Mg2ZrPt3 (space group P-3m1), neutral Mg vacancy (site 1 of 3), 36-atom cell by DFT (PBEsol) -> electronic density of states near the Fermi level (within about 0.4 eV) 0.509 states/eV per atom
Ti2PtPdGa2 (space group P-6m2), Al substituting for Ga (Al_Ga) (next to 3 Pd, 2 Pt and 6 Ti), 1 in 12 by hybrid DFT (HSE06) -> energy of substitution -0.15 eV
CsCl-type RhIn, Sb substituting for In (Sb_In), 1 in 16 by DFT (r2SCAN) -> a-axis length 3.208 Å, average of the 8 shortest interatomic distances from the doping site 2.705 Å, change in average atomic volume 0.344 %
Hf2Zr2PtCu (space group Pm) by MACE-MPA-0 (machine-learned potential) -> mixing enthalpy with respect to Cmmm Hf4PtCu and Cmmm Zr4PtCu 5.125 meV per atom
Ta2Cr2O11 (space group R-3m), S substituting for O (S_O) (site 3 of 3), 1 in 22 by DFT (r2SCAN) (remark: doubtful: it includes the strain energy of another functional's geometry) -> energy of substitution 2.37 eV
Fr2Te3(110) surface (space group Cmc21), 20.8 Å film by hybrid DFT (HSE06) -> computed lowest direct bandgap 1.452 eV
Ge2As2Te5 (space group P-3m1), In substituting for Te (In_Te) (next to 3 As), 1 in 20 by SCAN+rVV10 -> energy of substitution 0.09 eV
SrPt2CuSi2(10-10) surface (space group P-3m1), 14.4 Å film by mBEEF -> electronic density of states near the Fermi level (within about 0.2 eV) 0.433 states/eV per atom